| formula | case | functional | remark | initial-state part of the O 1s shift (relative to the substrate's own line) [eV] |
|---|---|---|---|---|
| hydroxylated α-cristobalite SiO2(101) (single silanols, 4.9 OH/nm²) | O atom (in C2H6InO3; bonded to 2 O) of the adsorbed product of the step O-InMe2* + O3 → O-InMe(CH2-OOOH)* (earlier: InMe3 binds at O-H and loses Me as CH4), surface concentration Γ = 0.61 nm⁻² | r2SCAN ΔSCF on r2SCAN+rVV10 geometries | its lab check passed, but had no case like this; the product may have lower forms | 3.08 |